DFT results

Formula	Symmetry	Theory	Remark	Result	experiment
Cr2O4Zn	P1, No. 1	r²SCAN+U	-	closest Cr–O contact distance 1.89 angstrom; closest Zn–O contact distance 1.93 angstrom	-
Ta3Nb3Sb2	Pmm2	r²SCAN	-	interband ε2 at 3 eV 21; interband ε2 at 5 eV 12	-
GeRh2Sb	P21/m, No. 11	r²SCAN	-	average imaginary part of the interband relative permittivity (800–2500 nm) 19	-
Na5EuTaP4	Cc	r²SCAN	-	n-type DOS effective mass 0.57 m_0; effective density of states in the conduction band at room temperature 1.1e+19 cm⁻³; energy offset of the next same-spin conduction band 0.62 eV; energy of the opposite-spin conduction band minimum above the CBM 0.26 eV; m*_DOS,h 18 m_0; Nv at room temperature 1.9e+21 cm⁻³	-
C9H11ClCu2O10	Cmcm, No. 63	r²SCAN+rVV10	-	max. atomic-sphere spin moment ms 0.71 μB; average spin splitting in the highest 1 eV of occupied states 0.016 eV; average spin splitting in the lowest 1 eV of unoccupied states 0.005 eV; energy change from the most favourable altermagnetic order to the most favourable competing order -0.1 meV per magnetic atom	-
Sc8Te	I4/mmm, No. 139	r²SCAN	-	interband ε2 at 3 eV 9.9; interband ε2 at 5 eV 5.4	-
Co2RuZr6	Immm, No. 71	r²SCAN	-	unscreened free-electron (Drude) plasma energy 2.22 eV; lowest principal unscreened plasma frequency 2.16 eV; lowest-energy plasmon 17.10 eV; solar absorptance of an opaque sample 40 %; daylight transmittance of a 10 nm film 15 %; hyperbolic window width 0.00 eV	-
Ba2Pt3Zn6	P-62m, No. 189	r²SCAN	-	electronic density of states at the Fermi level N(EF) 0.38 per eV per atom	-
AlNTi3	Cmcm, No. 63	r²SCAN	-	C_abs/V of a small sphere in water (400–700 nm) 15 μm²/μm³; C_abs/V of a small sphere in water (700–1350 nm) 5.3 μm²/μm³	-
Ca3YZn4	P4/mmm, No. 123	r²SCAN	metallic, and in good metals electrons carry most of the heat	K/G 1.46; speed of longitudinal sound waves 4.44 km s⁻¹; transverse wave speed cT 2.65 km s⁻¹; Debye velocity 2.93 km s⁻¹; θD 303 K; lower limit of lattice thermal conductivity 0.65 W/m·K	-
AlO3Y	Pnma, No. 62	r²SCAN	-	mean atoms-in-molecules (AIM) charge on Y 2.24 e; mean atoms-in-molecules (AIM) charge on Al 2.59 e; mean atoms-in-molecules (AIM) charge on O -1.61 e	-
Sb2Se3	R-3c	r²SCAN+rVV10	-	electron effective mass m* 0.18 m_0	Sb2Se3 (Pnma): electron mass = 2.2 m_e
Ni7AlAs2	I4/mmm	r²SCAN	-	Ni 3d orbital occupancy per atom 8.9; barycentre of the filled part of the Ni 3d band referenced to the Fermi energy -2.09 eV; Al 3p orbital occupancy per atom 2.5; barycentre of the filled part of the Al 3p band referenced to the Fermi energy -4.13 eV; As 4s orbital occupancy per atom 1.6; barycentre of the filled part of the As 4s band referenced to the Fermi energy -12.74 eV	-
CsCuLaO3	C2/m, No. 12	r²SCAN	-	atomic volume 17.4 A^3/atom	-
AuFe4Hf	F-43m, No. 216	r²SCAN	-	atomic volume 13.9 A^3/atom	-
C6H10BF4N3O2	P21, No. 4	HSE06	-	calculated band gap Eg 5.97 eV	-